First-principles data

At the rev-vdW-DF2 level, YBr₂Cl (space group #1) shows a hole effective mass (harmonic mean over directions) of 1.256 m_0.